Simulation summary

Compound & System & Theory & Remark & Result \\
\hline
α-cristobalite SiO2(101) with 4.9 single silanols per nm² & band of the Hf-O stretch of O bonded to Hf and Si (mixed with the symmetric Si-Cl stretch of Cl bonded to Si; skeletal bend at Si bonded to three Cl and O; one mode per cell) at the reacting site after the step Hf-O-H* + SiCl4 → Hf-O-SiCl3* + HCl (earlier: HfCl4 binds at O-H and loses Cl as HCl, then H2O replaces the grafted group's Cl with OH, releasing HCl (three times)), 1.6 nm² cell & rev-vdW-DF2 & such values missed their lab check in r2SCAN+rVV10; the product may have lower forms & harmonic frequency 552 cm^-1 \\
H-terminated Si(100)-(2×1) (one H per dimer atom) & band of the antisymmetric deformation of CH3 bonded to N (4 modes per cell) at the reacting site after the step Si-H* + Mo(NtBu)2(NMe2)2 → Si-Mo(NtBu)2(NMe2)* + HNMe2, in-plane cell area of 1.2 nm² & r2SCAN+rVV10 & the product may have lower forms & mean harmonic wavenumber weighted by IR intensity 1474 cm^-1; harmonic wavenumber after deuteration (H → D) 1058 cm^-1 \\